Computed values

Task: estimate the r2SCAN meta-GGA result for the 3C polytype of SiC (F-43m) with lead substituting for 6.25% of the silicon at a dopant density of 3.0×10²¹ cm⁻³ (regularly spaced neutral dopants, constrained to the pristine r2SCAN cell) (remark: not checked against measurements).
Answer: mean linear eigenstrain of the cell 1.279 %, relative change in lattice parameter per unit dopant concentration 4.23 Å³ and theoretical band gap change due to dopant-induced lattice strain alone 0.025 eV

Task: estimate the r2SCAN meta-GGA result for SiGe (F-43m) with Mn replacing 3.12% of the Si atoms (7.3×10²⁰ cm⁻³) (periodically doped ordered alloy, neutral impurities, r2SCAN cell parameters from before doping) (remark: not checked against measurements).
Answer: mean linear eigenstrain of the cell 0.097 %, relative change in lattice parameter per unit dopant concentration 1.33 Å³ and theoretical band gap change due to dopant-induced lattice strain alone 0.005 eV

Q: What does r2SCAN meta-GGA give for Zn2SnO4 (P4122) with W on 6.25% of the Zn sites (1.5×10²¹ cm⁻³) (periodic array of neutral dopants, site beside 6 O, at the undoped r2SCAN lattice, site symmetry 2) (remark: not checked against measurements)?
A: The mean linear eigenstrain of the cell is 0.565 %, the Δc/c upon cell relaxation is 0.599 %, the basal-plane strain upon cell relaxation is 0.548 %, the relative change in lattice parameter per unit dopant concentration is 3.66 Å³ and the theoretical band gap change due to dopant-induced lattice strain alone is -0.071 eV.

Task: estimate the r2SCAN meta-GGA result for AlAs (F-43m) with Se replacing 1.56% of the As atoms (3.4×10²⁰ cm⁻³) (regularly spaced neutral dopants, constrained to the pristine r2SCAN cell) (remark: not checked against measurements).
Answer: mean linear eigenstrain of the cell -0.021 %, relative change in lattice parameter per unit dopant concentration -0.62 Å³ and theoretical band gap change due to dopant-induced lattice strain alone -0.001 eV

Q: What does r2SCAN meta-GGA give for InAlP2 (P-4m2) with Zn on 3.12% of the In sites (3.4×10²⁰ cm⁻³) (ordered alloy, periodic array of neutral dopants, at the undoped r2SCAN lattice) (remark: not checked against measurements)?
A: The mean linear eigenstrain of the cell is -0.126 %, the Δc/c upon cell relaxation is 0.037 %, the basal-plane strain upon cell relaxation is -0.207 %, the relative change in lattice parameter per unit dopant concentration is -3.69 Å³ and the theoretical band gap change due to dopant-induced lattice strain alone is -0.015 eV.

Task: estimate the r2SCAN meta-GGA result for AlAs (F-43m) with Be on 6.25% of the Al sites (1.4×10²¹ cm⁻³) (periodic array of neutral dopants, at the undoped r2SCAN lattice) (remark: not checked against measurements).
Answer: mean linear eigenstrain of the cell -0.492 %, relative change in lattice parameter per unit dopant concentration -3.61 Å³ and theoretical band gap change due to dopant-induced lattice strain alone -0.022 eV

Task: estimate the r2SCAN meta-GGA result for InP (F-43m) with Sn replacing 1.56% of the P atoms (3.1×10²⁰ cm⁻³) (periodic impurities in the neutral charge state, lattice vectors from r2SCAN+rVV10 before doping) (remark: not checked against measurements).
Answer: mean linear eigenstrain of the cell 0.175 %, relative change in lattice parameter per unit dopant concentration 5.72 Å³ and theoretical band gap change due to dopant-induced lattice strain alone -0.031 eV

Task: estimate the r2SCAN meta-GGA result for SiGe (F-43m) with Se on 3.12% of the Ge sites (7.3×10²⁰ cm⁻³) (ordered alloy, periodic array of neutral dopants, at the undoped r2SCAN lattice) (remark: not checked against measurements).
Answer: mean linear eigenstrain of the cell 0.109 %, relative change in lattice parameter per unit dopant concentration 1.49 Å³ and theoretical band gap change due to dopant-induced lattice strain alone 0.005 eV

Task: estimate the r2SCAN+rVV10 result for WSe2 (2H polytype, P63/mmc) containing 5.0×10²⁰ Cl atoms per cm³ on 1.56% of its Se lattice sites (layered bulk crystal, periodically repeated neutral dopants, lattice parameters fixed at the undoped r2SCAN+rVV10 values) (remark: not checked against measurements).
Answer: mean linear eigenstrain of the cell -0.120 %, Δc/c upon cell relaxation -0.114 %, basal-plane strain upon cell relaxation -0.123 %, relative change in lattice parameter per unit dopant concentration -2.38 Å³ and theoretical band gap change due to dopant-induced lattice strain alone -0.004 eV